[PET-MAD-S 1.6 (machine-learned potential)] IrCsTe₂ [P6₃/mmc]: shear modulus (Hill average) = 22.33 GPa, Young's modulus (Hill average) = 57.18 GPa, elastic constant C11 = 82.87 GPa, elastic constant C12 = 29.66 GPa, elastic constant C13 = 28.61 GPa, elastic constant C33 = 57.55 GPa
[SevenNet-0 (machine-learned potential)] NiZr₂Ge [P2₁/m] (remark: doubtful: it relaxed to a cell whose proportions differ from the given one's by over 8%): shear modulus (Hill average) = 25.65 GPa, Young's modulus (Hill average) = 72.22 GPa, Poisson's ratio (Hill average) = 0.407, longitudinal speed of sound in a polycrystal = 4.781 km/s, transverse speed of sound in a polycrystal = 1.889 km/s, elastic Debye temperature = 242.6 K
[PBEsol] GaK₂O₂F [P3̄m1]: shear modulus (Hill average) = 38.32 GPa, Young's modulus (Hill average) = 100.4 GPa, elastic constant C11 = 129.7 GPa, elastic constant C12 = 80.33 GPa, elastic constant C13 = 46.24 GPa
[PET-OMat-S (machine-learned potential)] Ca₃GeS₄ [Pmm2]: shear modulus (Hill average) = 34.56 GPa, Young's modulus (Hill average) = 85.24 GPa, Poisson's ratio (Hill average) = 0.233, longitudinal speed of sound in a polycrystal = 5.848 km/s, transverse speed of sound in a polycrystal = 3.449 km/s, elastic Debye temperature = 400.4 K
[SevenNet-0 (machine-learned potential)] Gd3YO4F4 [Cm]: shear modulus (Hill average) = 53.73 GPa, Young's modulus (Hill average) = 139.6 GPa, highest zone-centre vibration of the computed cell = 516.8 cm⁻¹, energy of mixing from GdOF and YOF in the R-3m structure = 1.072 meV/atom, Poisson's ratio (Hill average) = 0.299, longitudinal speed of sound in a polycrystal = 5.200 km/s
[SevenNet-l3i5 (machine-learned potential)] MgBi2F8 [C2/m]: shear modulus (Hill average) = 29.04 GPa, Young's modulus (Hill average) = 75.22 GPa, Poisson's ratio (Hill average) = 0.295, longitudinal speed of sound in a polycrystal = 4.037 km/s, transverse speed of sound in a polycrystal = 2.177 km/s, elastic Debye temperature = 295.8 K
[PBEsol] Na₂N₃I [P4/mbm]: shear modulus (Hill average) = 7.67 GPa, Young's modulus (Hill average) = 20.89 GPa, elastic constant C11 = 40.72 GPa, elastic constant C12 = 39.89 GPa, elastic constant C13 = 3.61 GPa
[PET-OMat-S (machine-learned potential)] CuRhTi₄ [P4/mmm]: shear modulus (Hill average) = 60.40 GPa, Young's modulus (Hill average) = 157.8 GPa, elastic constant C11 = 219.4 GPa, elastic constant C12 = 88.40 GPa, elastic constant C13 = 114.2 GPa, elastic constant C33 = 158.2 GPa
[PET-OMat-S (machine-learned potential)] NiRh₂Ta [P4/mmm]: shear modulus (Hill average) = 118.5 GPa, Young's modulus (Hill average) = 305.6 GPa, elastic constant C11 = 347.6 GPa, elastic constant C12 = 168.0 GPa, elastic constant C13 = 200.6 GPa, elastic constant C33 = 353.6 GPa
[EAM (force field)] Ni₅Fe [P4/mmm]: shear modulus (Hill average) = 75.68 GPa, Young's modulus (Hill average) = 197.2 GPa, elastic constant C11 = 298.7 GPa, elastic constant C12 = 60.43 GPa, elastic constant C13 = 141.6 GPa, elastic constant C33 = 213.3 GPa
[PET-OMat-S (machine-learned potential)] HfYN₂ [R3̄m]: shear modulus (Hill average) = 144.8 GPa, Young's modulus (Hill average) = 350.5 GPa, elastic constant C11 = 386.9 GPa, elastic constant C12 = 103.3 GPa, elastic constant C13 = 114.4 GPa, elastic constant C33 = 377.8 GPa
[MACE-MPA-0 (machine-learned potential)] TiMo3Ru4 [P-6m2]: shear modulus (Hill average) = 48.13 GPa, Young's modulus (Hill average) = 134.9 GPa, elastic constant C11 = 293.1 GPa, elastic constant C12 = 193.4 GPa, elastic constant C13 = 174.2 GPa, elastic constant C33 = 387.9 GPa